Task: estimate the transition-state theory on HSE06-D3(BJ)//r2SCAN+rVV10 result for the reaction N-H* + Hf(MeCp)2Me2 → N-Hf(MeCp)2Me* + CH4 (Hf(MeCp)2Me2 = dimethylbis(methylcyclopentadienyl)hafnium) at a full inhibitor layer of acetylacetone (enol) (bound by Hacac + NH2* → C5H7O2* + NH3; 3.4 per nm²) on a-Si3N4 surface bearing 4.3 NH2 groups and 4.3 NH groups per nm² (1.16 nm² cell, gas at 10 Pa) (remark: not checked against measurements; from a constrained structure, not a true saddle; its edge-sharing tetrahedra may be unusually reactive; one patch of a glass that a learned potential made; the final products' energy is unknown; the slab has a lower form; with estimated vibrations).
Answer: log₁₀ of the net reaction rate per surface site (s⁻¹) at 150 °C, side reactions ignored -97.0, log₁₀ of the net reaction rate per surface site (s⁻¹) at 250 °C, side reactions ignored -79.1 and log₁₀ of the net reaction rate per surface site (s⁻¹) at 350 °C, side reactions ignored -66.9

Q: What does transition-state theory on HSE06-D3(BJ)//r2SCAN+rVV10 give for the reaction O-H* + Hf(NMe2)4 → O-Hf(NMe2)3* + HNMe2 (Hf(NMe2)4 = tetrakis(dimethylamido)hafnium) at a full inhibitor layer of butanethiol (bound by BuSH → C4H9S* + H*; 0.7 per nm²) on dried a-SiO2 with strained, exposed Si sites and 1.4 free OH/nm² (1.45 nm² cell, gas at 10 Pa) (remark: not checked against measurements; from a constrained structure, not a true saddle; one patch of a glass that a learned potential made; the slab has a lower form; with estimated vibrations)?
A: The log₁₀ of the net reaction rate per surface site (s⁻¹) at 150 °C, side reactions ignored is 0.0, the log₁₀ of the net reaction rate per surface site (s⁻¹) at 250 °C, side reactions ignored is 1.5 and the log₁₀ of the net reaction rate per surface site (s⁻¹) at 350 °C, side reactions ignored is 0.1.

Task: estimate the transition-state theory on optB88-vdW//r2SCAN+rVV10 result for the reaction O-H* + HfCp2Me2 → O-Hf(C5H5)Me2* + CpH (HfCp2Me2 = bis(cyclopentadienyl)dimethylhafnium) at a full inhibitor layer of butanethiol (bound by BuSH + OH* → C4H9S* + H2O; 3.3 per nm²) on amorphous HfO2 with 6.7 OH per nm² (1.19 nm² cell, gas at 10 Pa) (remark: not checked against measurements; a surface atom is drawn up, over an unknown barrier; an unconfirmed saddle; one patch of a glass that a learned potential made; the separated products may be too high; with estimated vibrations).
Answer: log₁₀ of the net reaction rate per surface site (s⁻¹) at 150 °C, side reactions ignored -24.1, log₁₀ of the net reaction rate per surface site (s⁻¹) at 250 °C, side reactions ignored -20.0 and log₁₀ of the net reaction rate per surface site (s⁻¹) at 350 °C, side reactions ignored -17.2

Q: What does transition-state theory on r2SCAN+rVV10 give for the reaction Mo(CO)6 → Mo(CO)5* + CO* at a full inhibitor layer of pyrrole (bound by pyrrole → C4H4N* + ½ H2; 4.7 per nm²) on bare W(110) (1.48 nm² cell, gas at 10 Pa) (remark: not checked against measurements; an unconfirmed saddle; the inhibitors move aside, over an unknown barrier; with estimated vibrations)?
A: The log₁₀ of the net reaction rate per surface site (s⁻¹) at 150 °C, side reactions ignored is -14.8, the log₁₀ of the net reaction rate per surface site (s⁻¹) at 250 °C, side reactions ignored is -12.5 and the log₁₀ of the net reaction rate per surface site (s⁻¹) at 350 °C, side reactions ignored is -10.9.

Q: What does transition-state theory on optB88-vdW//r2SCAN+rVV10 give for the reaction OctSH → SH* + C8H17* (OctSH = 1-octanethiol) on bare (111) face of copper (1.48 nm² cell, gas at 10 Pa) (remark: r2SCAN+rVV10 missed its lab check on sticking probabilities; the product can fall back, so it assumes a further step that takes 1 s; with estimated vibrations)?
A: The log₁₀ of the net reaction rate per surface site (s⁻¹) at 150 °C, side reactions ignored is -3.5, the log₁₀ of the net reaction rate per surface site (s⁻¹) at 250 °C, side reactions ignored is -4.0, the log₁₀ of the net reaction rate per surface site (s⁻¹) at 350 °C, side reactions ignored is -5.8 and the log₁₀ of the net reaction rate per surface site (s⁻¹) at 450 °C, side reactions ignored is -7.2.

Q: What does transition-state theory on optB88-vdW//r2SCAN+rVV10 give for the reaction AlCl3 → AlCl2* + Cl* at a full inhibitor layer of (dimethylamino)trimethylsilane (bound by SiMe3(NMe2) → SiC5H14N* + ½ H2; 1.9 per nm²), less one molecule per cell, on bare (0001) face of ruthenium (1.57 nm² cell, gas at 10 Pa) (remark: not checked against measurements; an unconfirmed saddle; the product can fall back, so it assumes a further step that takes 1 s; with estimated vibrations)?
A: The log₁₀ of the net reaction rate per surface site (s⁻¹) at 150 °C, side reactions ignored is 1.8, the log₁₀ of the net reaction rate per surface site (s⁻¹) at 250 °C, side reactions ignored is 1.6 and the log₁₀ of the net reaction rate per surface site (s⁻¹) at 350 °C, side reactions ignored is 1.4.

Q: What does transition-state theory on optB88-vdW//r2SCAN+rVV10 give for the reaction [C5H7O2]* + WCl5 → Cl* + [C5H7O2]WCl4 at a full inhibitor layer of acetylacetone (enol) (bound by Hacac + OH* → C5H7O2* + H2O; 3.6 per nm²) on amorphous Al2O3 with 7.2 OH per nm² (1.11 nm² cell, gas at 10 Pa) (remark: not checked against measurements; from a constrained structure, not a true saddle; one patch of a glass that a learned potential made; the slab has a lower form; the true top may be higher; with estimated vibrations)?
A: The log₁₀ of the net reaction rate per surface site (s⁻¹) at 250 °C, side reactions ignored is -22.9, the log₁₀ of the net reaction rate per surface site (s⁻¹) at 400 °C, side reactions ignored is -18.0 and the log₁₀ of the net reaction rate per surface site (s⁻¹) at 550 °C, side reactions ignored is -14.8.

Q: What does transition-state theory on r2SCAN+rVV10 give for the reaction MoCl5 → MoCl4* + Cl* at a full inhibitor layer of acetic acid (bound by AcOH → C2H3O2* + ½ H2; 7.2 per nm²), less one molecule per cell, on bare (111) face of platinum (1.67 nm² cell, gas at 10 Pa) (remark: not checked against measurements; each molecule is taken to wait as the bound ion; the adsorbed precursor is ionized, so this holds only at about one per cell; the inhibitors move aside, over an unknown barrier; the product can fall back, so it assumes a further step that takes 1 s; with estimated vibrations)?
A: The log₁₀ of the net reaction rate per surface site (s⁻¹) at 250 °C, side reactions ignored is -14.0, the log₁₀ of the net reaction rate per surface site (s⁻¹) at 400 °C, side reactions ignored is -12.6 and the log₁₀ of the net reaction rate per surface site (s⁻¹) at 550 °C, side reactions ignored is -12.7.

Q: What does transition-state theory on r2SCAN+rVV10 give for the reaction Mo(C6H6)2 → C12H11Mo* + H* (by C-H scission) at a full inhibitor layer of aniline (bound by aniline → C6H6N* + ½ H2; 2.6 per nm²) on bare (110) face of molybdenum (1.54 nm² cell, gas at 10 Pa) (remark: not checked against measurements; a structure isn't fully relaxed; an unconfirmed saddle; assumes that the H is carried off; the inhibitors move aside, over an unknown barrier; with estimated vibrations)?
A: The log₁₀ of the net reaction rate per surface site (s⁻¹) at 150 °C, side reactions ignored is -15.4, the log₁₀ of the net reaction rate per surface site (s⁻¹) at 250 °C, side reactions ignored is -12.6 and the log₁₀ of the net reaction rate per surface site (s⁻¹) at 350 °C, side reactions ignored is -10.7.

Task: estimate the transition-state theory on rev-vdW-DF2//r2SCAN+rVV10 result for the reaction OH* + EtOH → OEt* + H2O (EtOH = ethanol) on Cu2O(100) with 5.6 bridging OH per nm² (a model of copper's native oxide) (1.43 nm² cell, gas at 10 Pa) (remark: this method missed its lab check on sticking probabilities; a lower path may exist).
Answer: log₁₀ of the net reaction rate per surface site (s⁻¹) at 150 °C, side reactions ignored -1.6, log₁₀ of the net reaction rate per surface site (s⁻¹) at 250 °C, side reactions ignored -1.4, log₁₀ of the net reaction rate per surface site (s⁻¹) at 350 °C, side reactions ignored -1.2 and log₁₀ of the net reaction rate per surface site (s⁻¹) at 450 °C, side reactions ignored -1.0

Task: estimate the transition-state theory on r2SCAN+rVV10 result for the reaction Mo(C6H6)2 → C12H11Mo* + H* (by C-H scission) on OH-terminated a-WO3 (4.1 OH/nm²) as a model for tungsten native oxide (1.46 nm² cell, gas at 10 Pa) (remark: this method missed its lab check on sticking probabilities; a higher saddle may lie on the way; a lower path may exist; a structure isn't fully relaxed; an electron probably moves on adsorption; may be too low, as electrons probably enter the slab's coarsely sampled conduction band; one patch of a glass that a learned potential made; the adsorbed molecule is an ion; the path was followed in a higher electronic state; the product can fall back, so it assumes a further step that takes 1 s; with estimated vibrations).
Answer: log₁₀ of the net reaction rate per surface site (s⁻¹) at 150 °C, side reactions ignored -13.9, log₁₀ of the net reaction rate per surface site (s⁻¹) at 250 °C, side reactions ignored -11.5, log₁₀ of the net reaction rate per surface site (s⁻¹) at 350 °C, side reactions ignored -11.2 and log₁₀ of the net reaction rate per surface site (s⁻¹) at 450 °C, side reactions ignored -11.5

Q: What does transition-state theory on ωB97M-V//r2SCAN+rVV10 give for the reaction Ru(tmm)(CO)3 → Ru(tmm)(CO)2* + CO (Ru(tmm)(CO)3 = tricarbonyl(trimethylenemethane)ruthenium) at a full inhibitor layer of (dimethylamino)trimethylsilane (bound by SiMe3(NMe2) + H* → SiC3H9* + C2H7N; 3.9 per nm²), less one molecule per cell, on amorphous Ta2O5 with 4.7 OH per nm² (1.27 nm² cell, gas at 10 Pa) (remark: not checked against measurements; one patch of a glass that a learned potential made; the slab has a lower form; with estimated vibrations)?
A: The log₁₀ of the net reaction rate per surface site (s⁻¹) at 150 °C, side reactions ignored is -17.6, the log₁₀ of the net reaction rate per surface site (s⁻¹) at 250 °C, side reactions ignored is -14.4 and the log₁₀ of the net reaction rate per surface site (s⁻¹) at 350 °C, side reactions ignored is -12.2.